At the r2SCAN meta-GGA level, the calcium-aluminum pair (CaZr–AlZr) in baddeleyite (O<sub>2</sub>Zr) (charge -3, atom: Ca with 7 O at 2.22 to 2.49 Å, part of the defect) shows a ground-state Bader charge of Ca of 1.57 e.
According to r2SCAN meta-GGA, calcium at the silicon position (CaSi) in RuSi in Pm-3m, #221 has a Bader charge on Ca of 1.11 e, an atomic magnetic moment of calcium of 0 Bohr magnetons, a relaxation volume of 7.8 Å^3, a minimum Ca-Ru distance of 2.65 angstrom and a minimum Ca-Si distance of 2.92 angstrom.
According to r2SCAN meta-GGA, CaO in Fm-3m, #225 has a Bader charge of Ca on the site beside 6 O of 1.52 e and a Bader charge of O on the site beside 6 Ca of -1.52 e.
According to r2SCAN meta-GGA, an extra calcium atom in a borosilicate glass with four B to 15 Si atoms (charge state +1, averaged over the lowest-energy site in each cell) (remark: the glass is a bond-switching model; charge or spin leaves the guest in some cells) has a Bader charge on the Ca atom of 1.63 e and a M<sub>tot</sub> of 1 Bohr magnetons.